First-principles data

According to DFT-PBEsol, In2AgSc3 (P4/mmm) has a volume of 21 Å³ per atom. According to DFT-PBEsol, La8SiGe7 (Cm) has a volume of 26 Å³ per atom. At the DFT-PBEsol level, Sn2Mg (C2/m) shows a volume of 25 Å³ per atom. At the DFT-PBEsol level, IrCoFeTi3 (I4/mmm) shows a volume of 13 Å³ per atom.